DFT results

DFT (LDA) run on Mg4ZnO5 (R-3m) finished: calculated largest spacing between adjacent energy levels near the Fermi level = 3.254 eV, calculated occupied-unoccupied gap = 3.254 eV
DFT (PBE) run on HfZr3O8 (hafnium zirconium oxide) (Amm2), V_O× defect (site 1 of 6), 24-site supercell, all Δμ = 0 relative to the elemental phases (remark: doubtful: it includes the strain energy of another functional's geometry) finished: E_form = 6.1 eV
DFT (PBE) run on PdTe2 (P-3m1), (10-10) surface, 10.6 Å film finished: work function Φ = 4.8 eV
PW91 run on TaNbAsP (Imm2), (010) facet, film 5.2 angstroms in thickness finished: work function Φ = 4.5 eV